According to r2SCAN, neutral V_Ag in orthorhombic Ti₂AgAl₃ (Amm2) (calculated in a cell of 36 atoms) has an average outward relaxation of the first-neighbor shell around the defect of -0.030 angstrom and a max. displacement of host atoms of 0.118 angstrom.

According to HSE06, a tetragonal CdSn₄Se₅(100) slab (I4/m) (14.0 Å thin film) has an ionisation energy of 4.44 eV.

According to HSE06, IrFe6Ru2 (Immm) has a calculated bandgap of 0.00 eV.

At the r2SCAN level, neutral Ag_Co in tetragonal CoAgCu₄ (P4mm) (relative to the pure elements, supercell of 54 atoms) shows an E_f of -0.01 eV.

According to PBEsol, neutral Cᵢ in orthorhombic Ca₃Pd₂Au (Cmmm) (relative to the pure elements, supercell of 24 atoms) has an E_f of 2.00 eV.

According to PBEsol, Bi_V in L12 VPd₃ (1/8 substitution) (remark: not the ground state) has a unit-cell parameter a of 3.867 angstrom, an average distance from the dopant site to its 12 nearest neighbors of 2.829 angstrom and a change in average atomic volume of 2.360 %.

According to r2SCAN, Na substituting for Ca in scheelite-type CaMoO4 (I41/a) (1 in 8) has a net μ_spin per cell of 0.994 Bohr magnetons and a highest spin moment of any atom of 0.056 Bohr magnetons.

According to r2SCAN, neutral Ir_La in tetragonal LaIrAl₆ (P4/mmm) (relative to the pure elements, supercell of 32 atoms) has an E_f of 4.73 eV.

According to r2SCAN, a hexagonal La₃Co₃Bi(0001) slab (P6₃/m) (6.3 Å thin film) has a mean density of states in a window of roughly ±0.2 eV centred on EF of 0.553 states/eV per atom, a spin polarization P close to the Fermi level of -9.91 % and a highest spin moment of any atom of 0.520 Bohr magnetons.

According to r2SCAN, Be_Li in tetragonal RbLiCdS₂ (I-4m2) (1/5 substitution) has a unit-cell parameter a of 4.245 angstrom, a unit-cell edge length c of 13.91 angstrom, an average distance from the dopant site to its 4 nearest neighbors of 2.221 angstrom and a change in average atomic volume of 2.766 %.

According to HISS+SOC, a monoclinic RbKBi₂O₄(100) slab (C2) (16.3 Å thin film) has an ionisation energy of 6.07 eV.

At the HSE06+D3(BJ) level, Sn_In (site 1 of 4) in hexagonal ordered InSe₀.₅S₀.₅ (P6₃mc) (1/24 substitution) (remark: doubtful: the k-mesh, or the interpolation on it, may be too coarse) shows a net μ_spin per cell of 0.500 Bohr magnetons and a highest spin moment of any atom of 0.097 Bohr magnetons.

At the LDA level, neutral V_Pt in cubic MgPtNiAl (F-43m) (relative to the pure elements, supercell of 32 atoms) shows an E_f of 1.85 eV.

According to PBEsol, a (11-20) film of CaNbB₄ (approximately 8 Å thick, with Mg on the outermost Ca sites) has a calculated bandgap of 0.00 eV.

According to MGGAC, a cubic NiAl₁₂(001) slab (Im-3) (11.2 Å thin film) has a workfunction of 4.14 eV.

At the PET-OMat-S (machine-learned potential) level, a trigonal Fe₂Co₃Ge(10-10) slab (P-3m1) (10.3 Å thin film) shows a specific surface energy of 2.11 J/m^2.

According to HSE03, a tetragonal HfTaC₂(100) slab (P4/nmm) (9.6 Å thin film) has a workfunction of 3.63 eV.

At the r2SCAN level, N_S in rhombohedral Na₃VO₃S (R3c) (1/4 substitution) shows a calculated largest gap near EF of 2.505 eV and a calculated energy gap between occupied and unoccupied states of 0.000 eV.

At the PET-OMat-S (machine-learned potential) level, monoclinic IrNiO₄ (P2/c) (remark: without LO-TO splitting) shows a maximum zone-center phonon frequency (no LO-TO splitting) of 734 cm⁻¹.

According to optB88-vdW, a neutral Ge vacancy (site 2 of 5) in Si6Ge5Sn (Pm) (24-atom cell, from the pure elements) (remark: doubtful: it includes the strain energy of another functional's geometry) has an E_f of 1.23 eV.

At the HSE06 level, neutral Al_Sc in rhombohedral YSc₂AlN₄ (R-3m) (calculated in a cell of 32 atoms) shows a calculated largest gap near EF of 1.307 eV and a calculated energy gap between occupied and unoccupied states of 1.307 eV.

At the HSE06+D3(BJ) level, neutral Sᵢ in orthorhombic TaNbMo₂S₈ (Pmm2) (relative to the pure elements, supercell of 24 atoms) (remark: doubtful: it includes the strain energy of another functional's geometry) shows an E_f of 1.22 eV.

According to r2SCAN, Co3Si (Pmmn) has a unit-cell parameter a of 4.010 angstrom, a cell parameter along the b axis of 4.880 angstrom, a unit-cell edge length c of 4.314 angstrom, a density of 8.060 g/cm³, an average nearest-neighbour interatomic distance of 2.420 angstrom and a minimum nearest-neighbour distance of 2.419 angstrom.

At the LDA level, trigonal PtAg₂ (P-3m1) shows a mean density of states in a window of roughly ±0.2 eV centred on EF of 0.366 states/eV per atom and a ⟨vF⟩ of 8.751 10⁵ m/s.